Calculated properties

When AsSe [P2_12_12_1, no. 19] is calculated with HSE06 hybrid DFT, the calculated band gap is 1.34 eV. When AsSe (amorphous) is measured, the optical gap is 2.0 eV (approximate). When SrCaSeS [R3m] is calculated with HSE06 hybrid DFT, the calculated band gap is 3.10 eV. When Y5Ir4Pd [P4/mmm] is calculated with r2SCAN meta-GGA, the calculated band gap is 0.00 eV. When YPSe3S [P-1, no. 2] is calculated with HSE06 hybrid DFT, the calculated band gap is 2.15 eV.